First-principles data

compound; system; theory; remark; result
adsorbate-free Mo(110); Cl atom (bonded to 3 Mo of the surface) of the adsorbed product of the step WCl5 → WCl4* + Cl*, at a coverage of 0.89/nm²; PBEsol ΔSCF on r2SCAN+rVV10 geometries; "not checked against measurements; the product may have lower forms"; core-level Cl 2p3/2 binding-energy shift (relative to Cl bonded to H in gaseous HCl, after adding the adsorbate-free surface's work function) -3.28 eV
amorphous Al2O3 with 7.2 OH per nm²; "Cl atom (in Cl3Hf; bonded to Hf; Cl-Hf 2.36 Å) of the adsorbed product of the step O-H* + HfCl4 → O-HfCl3* + HCl, coverage 0.90 per nm²"; PBEsol ΔSCF on r2SCAN+rVV10 geometries; "not checked against measurements; one small patch, and a learned potential made the glass; the surface is metastable, as it has a lower form; the product may have lower forms"; core-level Cl 2p3/2 binding-energy shift (relative to Cl bonded to Hf in gaseous HfCl4) -2.82 eV
OH-terminated amorphous SiO2 (4.1 OH nm⁻²); "Cl atom (in ClH2OSi; bonded to Si; accepting an H bond from O) of the adsorbed product of the step O-SiHCl2* + H2O → O-SiHCl(OH)* + HCl (earlier: SiHCl3 binds at O-H and loses Cl as HCl), at a coverage of 0.69/nm²"; r2SCAN ΔSCF on r2SCAN+rVV10 geometries; "not checked against measurements; one small patch, and a learned potential made the glass; the surface is metastable, as it has a lower form; the product may have lower forms"; "core-level Cl 2p3/2 binding-energy shift (relative to Cl bonded to Si in gaseous SiHCl3) -0.63 eV; initial-state part of the Cl 2p3/2 shift (relative to Cl bonded to Si in gaseous SiHCl3) -0.05 eV; final-state (screening) part of the Cl 2p3/2 shift (relative to Cl bonded to Si in gaseous SiHCl3) -0.58 eV"
clean (100) surface of silicon with p(2×2) ordering of buckled dimers; "Cl atom (in Cl2Ge; bonded to Ge, and to Si of the surface; one of 2 alike) of reacted GeCl4 (split into Cl2Ge (on Si) and 2 × Cl (on Si)), at a coverage of 0.85/nm²"; r2SCAN ΔSCF on r2SCAN+rVV10 geometries; "not checked against measurements; other products may be lower"; "core-level Cl 2p3/2 binding-energy shift (relative to Cl bonded to Ge in gaseous GeCl4) -1.96 eV; initial-state part of the Cl 2p3/2 shift (relative to Cl bonded to Ge in gaseous GeCl4) 0.47 eV; final-state (screening) part of the Cl 2p3/2 shift (relative to Cl bonded to Ge in gaseous GeCl4) -2.43 eV"
adsorbate-free Ru(0001); Cl atom (bonded to Si) of intact adsorbed Si(nPr)Cl3, at a coverage of 0.99/nm²; PBEsol ΔSCF on r2SCAN+rVV10 geometries; "not checked against measurements; at best metastable, as a reacted form is lower; the hole is probably overscreened in this small cell; a charge-transfer final state, so the main line may lie higher"; core-level Cl 2p3/2 binding-energy shift (relative to Cl bonded to Si in gaseous Si(nPr)Cl3, after adding the adsorbate-free surface's work function) -0.52 eV